DFT results

At the transition-state theory with Eckart tunneling on PW6B95-D3(BJ)//ωB97X-D3(BJ) level, the gas-phase protolysis Co(tmeda)Cl2 + HI → Co(tmeda)ClI + HCl (tmeda: tetramethylethylenediamine) (remark: the same calculation in ωB97M-V missed its lab check on rates) shows a log10 k at 100 °C (high-pressure limit, k in cm³ molecule⁻¹ s⁻¹) of -13.7, a log10 k at 200 °C (high-pressure limit, k in cm³ molecule⁻¹ s⁻¹) of -13.8, a log10 k at 300 °C (high-pressure limit, k in cm³ molecule⁻¹ s⁻¹) of -13.8 and a log10 k at 400 °C (high-pressure limit, k in cm³ molecule⁻¹ s⁻¹) of -13.7.
According to transition-state theory with Eckart tunneling on PW6B95-D3(BJ)//ωB97X-D3(BJ), the gas-phase reaction MoOF4 + SiH(OSiH3)3 → MoH(OSi(OSiH3)3)F4 (second reactant: a molecular model of a hydride; surface modeled: silica) (remark: not checked against measurements) has a log10 k at 100 °C (high-pressure limit, k in cm³ molecule⁻¹ s⁻¹) of -31.5, a log10 k at 200 °C (high-pressure limit, k in cm³ molecule⁻¹ s⁻¹) of -28.1, a log10 k at 300 °C (high-pressure limit, k in cm³ molecule⁻¹ s⁻¹) of -25.8 and a log10 k at 400 °C (high-pressure limit, k in cm³ molecule⁻¹ s⁻¹) of -24.2.
At the transition-state theory with Eckart tunneling on ωB97M-V//ωB97X-D3(BJ) level, the gas-phase insertion pathway from SiH2(CH3)2 + SiH2 to CH3SiH(CH3)SiH3 (remark: this method missed its lab check on rates; in ωB97M-V at 300 °C it's limited by collisions, so only an upper bound; a lower saddle may exist; overstated, as the saddle lies below the reactants; may be far slower at low pressure) shows a log10 k at 100 °C (high-pressure limit, k in cm³ molecule⁻¹ s⁻¹) of -9.3, a log10 k at 200 °C (high-pressure limit, k in cm³ molecule⁻¹ s⁻¹) of -9.3, a log10 k at 300 °C (high-pressure limit, k in cm³ molecule⁻¹ s⁻¹) of -9.3 and a log10 k at 400 °C (high-pressure limit, k in cm³ molecule⁻¹ s⁻¹) of -9.5.
According to transition-state theory with Eckart tunneling on PW6B95-D3(BJ)//ωB97X-D3(BJ), the gas-phase protolysis WF6 + CH3CH(CH3)OH → W(CH3CH(CH3)O)F5 + HF (remark: the same calculation in ωB97M-V missed its lab check on rates) has a log10 k at 100 °C (high-pressure limit, k in cm³ molecule⁻¹ s⁻¹) of -21.8, a log10 k at 200 °C (high-pressure limit, k in cm³ molecule⁻¹ s⁻¹) of -20.4, a log10 k at 300 °C (high-pressure limit, k in cm³ molecule⁻¹ s⁻¹) of -19.4 and a log10 k at 400 °C (high-pressure limit, k in cm³ molecule⁻¹ s⁻¹) of -18.8.
At the transition-state theory with Eckart tunneling on PBE0-D3(BJ)//ωB97X-D3(BJ) level, AlF3 + HCl → AlClF2 + HF (gas-phase protonolysis) (remark: the same calculation in ωB97M-V missed its lab check on rates; in ωB97M-V at 300 °C it's limited by the products' separation, so only an upper bound; overstated, as the saddle lies below the reactants) shows a log10 k at 100 °C (high-pressure limit, k in cm³ molecule⁻¹ s⁻¹) of -11.5, a log10 k at 200 °C (high-pressure limit, k in cm³ molecule⁻¹ s⁻¹) of -10.9, a log10 k at 300 °C (high-pressure limit, k in cm³ molecule⁻¹ s⁻¹) of -10.6 and a log10 k at 400 °C (high-pressure limit, k in cm³ molecule⁻¹ s⁻¹) of -10.6.
According to transition-state theory with Eckart tunneling on PW6B95-D3(BJ)//ωB97X-D3(BJ), the gas-phase insertion Ti(CH3)Cl3 + SiH2 → Ti(SiH2CH3)Cl3 (remark: the same calculation in ωB97M-V missed its lab check on rates; overstated, as the saddle lies below the reactants; may be far slower at low pressure) has a log10 k at 100 °C (high-pressure limit, k in cm³ molecule⁻¹ s⁻¹) of -12.3, a log10 k at 200 °C (high-pressure limit, k in cm³ molecule⁻¹ s⁻¹) of -12.5, a log10 k at 300 °C (high-pressure limit, k in cm³ molecule⁻¹ s⁻¹) of -12.6 and a log10 k at 400 °C (high-pressure limit, k in cm³ molecule⁻¹ s⁻¹) of -12.6.
At the transition-state theory with Eckart tunneling on CCSD(T)//ωB97X-D3(BJ) level, the oxo-transfer reaction RhCl(CO)2 + N2O → RhOCl(CO)2 + N2 in the gas phase (remark: the same calculation in ωB97M-V missed its lab check on rates; needs a change of spin, so may be far slower; its basis overbinds saddles with such heavy atoms, so the barrier is probably too low) shows a log10 of the high-pressure-limit rate constant (cm³ molecule⁻¹ s⁻¹) for the singlet pathway at 100 °C of -25.5, a log10 of the high-pressure-limit rate constant (cm³ molecule⁻¹ s⁻¹) for the singlet pathway at 200 °C of -22.9, a log10 of the high-pressure-limit rate constant (cm³ molecule⁻¹ s⁻¹) for the singlet pathway at 300 °C of -21.1 and a log10 of the high-pressure-limit rate constant (cm³ molecule⁻¹ s⁻¹) for the singlet pathway at 400 °C of -19.8.
According to transition-state theory with Eckart tunneling on CCSD(T)//ωB97X-D3(BJ), the oxidative addition reaction RhCl(CO) + HCl → RhHCl2(CO) in the gas phase (remark: the same calculation in ωB97M-V missed its lab check on rates; needs a change of spin, so may be far slower; may be far slower at low pressure; a path in another spin may be far faster; its basis overbinds saddles with such heavy atoms, so the barrier is probably too low) has a log10(k_∞/cm³ molecule⁻¹ s⁻¹) at 100 °C on the triplet surface of -17.0, a log10(k_∞/cm³ molecule⁻¹ s⁻¹) at 200 °C on the triplet surface of -15.8, a log10(k_∞/cm³ molecule⁻¹ s⁻¹) at 300 °C on the triplet surface of -15.0 and a log10(k_∞/cm³ molecule⁻¹ s⁻¹) at 400 °C on the triplet surface of -14.4.